Calculated properties

rev-vdW-DF2 gives the band of the O-H stretch of OH bonded to Si (one mode per cell) at the reacting site after the step O-H* + SiMe3(OEt) → O-SiMe2(OEt)* + CH4 on hydroxylated α-cristobalite SiO$_{2}$(101) (single silanols, 4.9 OH/nm²) (1.6 nm² cell) (remark: not checked against measurements; the product may have lower forms) an infrared intensity per cell for polarization perpendicular to the surface of 1.6 km/mol.